| formula | space group | case | method | remark | result |
|---|---|---|---|---|---|
| La₂Rh₃Au | R3̄m | - | optB86b-vdW | - | cell volume per atom 19.3 Å3/atom |
| YIn3O6 | R3 | - | PBEsol | - | cell volume per atom 13.1 Å3/atom |
| RbK₂TlBr₄ | P2/m | constrained to the RbK₂TlCl₄ lattice | DD-RSH-CAM | - | calculated minimum direct energy gap 5.934 eV |
| VW₇ | P4/mmm | - | PBEsol | - | resistivity ρ at 300 K 4.8 μΩ·cm |
| Ba₃NiO₄ | R3̄c | - | PBEsol+DMFT | doubtful: the differences between the cells may be largely numerical noise or rounding | calculated energy gap 2.52 eV |
| SrBiBS₄ | C2/m | (100) biaxial strain, ε = -2.4% | r2SCAN | - | unit-cell edge length a 14.72 Å; b lattice parameter 6.051 Å; unit-cell parameter c 7.410 Å; density ρ 4.477 g/cm^3; nearest-neighbor distance averaged over all atoms 2.187 Å; distance from boron to the closest atom in its first coordination shell 1.788 Å |
| CaReF₆ | R3̄ | - | HSE06 | - | lowest ω_opt(Γ) (< 0 if imaginary) 38.40 cm⁻¹ |
| ZrCoBi | F4̄3m | uniaxial strain ε = +1% along [110] | DSH+SOC | - | calculated energy gap 0.78 eV |